First-principles data

## gas-phase dissociative ionization e⁻ + TiCl3(SMe) → TiCl3 + SMe⁺ + 2 e⁻
PBE0-D3(BJ)//ωB97X-D3(BJ) results
remark: not checked against measurements
thermochemical threshold energy at 0 K: 11.73 eV

## gas-phase negative ion formation via e⁻ + InF2Cl → InF2⁻ + Cl
B2GP-PLYP-D3(BJ)//ωB97X-D3(BJ) results
remark: not checked against measurements
thermochemical threshold energy at 0 K: 0.33 eV

## the gas-phase ion-pair formation e⁻ + COF2 → FCO⁺ + F⁻ + e⁻
ωB97M-V//ωB97X-D3(BJ) results
remark: not checked against measurements
thermochemical threshold energy at 0 K: 11.23 eV

## the gas-phase dissociative ionization e⁻ + FSO3H → SO2F + OH⁺ + 2 e⁻, parent molecule: fluorosulfonic acid
PBE0-D3(BJ)//ωB97X-D3(BJ) results
remark: not checked against measurements
thermochemical threshold energy at 0 K: 16.74 eV

## the gas-phase dissociative ionization e⁻ + NEt → H2CN⁺ (rearranged) + CH3 + 2 e⁻, parent molecule: ethylnitrene
CCSD(T)//ωB97X-D3(BJ) results
remark: not checked against measurements
thermochemical threshold energy at 0 K: 8.26 eV

## reaction AlHI(g) + e⁻ → AlH⁺(g) + I⁻(g) + e⁻
CCSD(T)//ωB97X-D3(BJ) results
remark: not checked against measurements
thermochemical threshold energy at 0 K: 7.46 eV

## reaction MoO2Cl2(OH2)(g) + e⁻ → MoOCl2(OH2)⁺(g) + O⁻(g) + e⁻
B2GP-PLYP-D3(BJ)//ωB97X-D3(BJ) results
remark: not checked against measurements
thermochemical threshold energy at 0 K: 12.45 eV

## the gas-phase ion-pair formation e⁻ + As2H4 → AsH2AsH⁺ + H⁻ + e⁻, parent molecule: diarsane
B2GP-PLYP-D3(BJ)//ωB97X-D3(BJ) results
remark: not checked against measurements
thermochemical threshold energy at 0 K: 10.53 eV

## gas-phase dissociative electron attachment e⁻ + Ta(O)Me → TaMe⁻ + O
r²SCAN-D4//ωB97X-D3(BJ) results
remark: not checked against measurements
thermochemical threshold energy at 0 K: 7.64 eV

## dissociative (e,2e) reaction of gas-phase LaCl2(SH) leading to neutral LaCl(SH) and the Cl⁺ ion
B2GP-PLYP-D3(BJ)//ωB97X-D3(BJ) results
remark: not checked against measurements
thermochemical threshold energy at 0 K: 18.14 eV

## gas-phase dissociative ionization e⁻ + SbMe → Sb + CH3⁺ + 2 e⁻
B2GP-PLYP-D3(BJ)//ωB97X-D3(BJ) results
remark: not checked against measurements
thermochemical threshold energy at 0 K: 11.80 eV

## gas-phase ion-pair formation e⁻ + In(allyl)Me2 → In(allyl)Me⁺ + CH3⁻ + e⁻
B2GP-PLYP-D3(BJ)//ωB97X-D3(BJ) results
remark: not checked against measurements
thermochemical threshold energy at 0 K: 8.48 eV

## the gas-phase ion-pair formation e⁻ + YCl3(SMe2) → YCl2(SMe2)⁺ + Cl⁻ + e⁻
PBE0-D3(BJ)//ωB97X-D3(BJ) results
remark: not checked against measurements
thermochemical threshold energy at 0 K: 7.53 eV

## gas-phase dissociative ionization e⁻ + PhPO3H2 → Ph + PO(OH)2⁺ + 2 e⁻, parent molecule: phenylphosphonic acid
r²SCAN-D4//ωB97X-D3(BJ) results
remark: not checked against measurements
thermochemical threshold energy at 0 K: 12.16 eV

## gas-phase ion-pair formation e⁻ + Ga(allyl)3 → Ga(allyl)2⁺ + allyl⁻ + e⁻
r²SCAN-D4//ωB97X-D3(BJ) results
remark: not checked against measurements
thermochemical threshold energy at 0 K: 7.81 eV

## gas-phase dissociative electron attachment e⁻ + InMe(tBu) → InMe + tBu⁻
ωB97M-V//ωB97X-D3(BJ) results
remark: not checked against measurements
thermochemical threshold energy at 0 K: 0.79 eV

## gas-phase dissociative electron attachment e⁻ + GeMe2(tBu) → GeMe(tBu)⁻ + CH3
ωB97M-V//ωB97X-D3(BJ) results
remark: not checked against measurements
thermochemical threshold energy at 0 K: 1.43 eV

## gas-phase dissociative electron attachment e⁻ + Ru(allyl)I → Ru(allyl) + I⁻
r²SCAN-D4//ωB97X-D3(BJ) results
remark: not checked against measurements
thermochemical threshold energy at 0 K: 0.20 eV

## the gas-phase dissociative electron attachment e⁻ + CF3CF=CH2 → CH2CFCF2 + F⁻, parent molecule: 2,3,3,3-tetrafluoropropene
r²SCAN-D4//ωB97X-D3(BJ) results
remark: not checked against measurements
thermochemical threshold energy at 0 K: 1.47 eV

## dissociative electron ionisation of isolated CoCl(OH) (products: CoCl, OH⁺, 2 e⁻)
r²SCAN-D4//ωB97X-D3(BJ) results
remark: not checked against measurements
thermochemical threshold energy at 0 K: 17.17 eV

## gas-phase dissociative electron attachment e⁻ + HfCl3(OPh) → HfCl3⁻ + OPh
ωB97M-V//ωB97X-D3(BJ) results
remark: not checked against measurements
thermochemical threshold energy at 0 K: 3.25 eV

## the gas-phase dissociative electron attachment e⁻ + RhClBr → RhCl⁻ + Br
ωB97M-V//ωB97X-D3(BJ) results
remark: not checked against measurements; spin-contaminated
thermochemical threshold energy at 0 K: 0.94 eV

## gas-phase negative ion formation via e⁻ + WO2I → WO2⁻ + I
ωB97M-V//ωB97X-D3(BJ) results
remark: not checked against measurements; includes a large, rough spin-orbit shift
thermochemical threshold energy at 0 K: 1.16 eV

## gas-phase dissociative ionization e⁻ + SiH2(OEt) → SiH2⁺ + OEt + 2 e⁻
ωB97M-V//ωB97X-D3(BJ) results
remark: not checked against measurements; a structure keeps a stray imaginary mode
thermochemical threshold energy at 0 K: 12.59 eV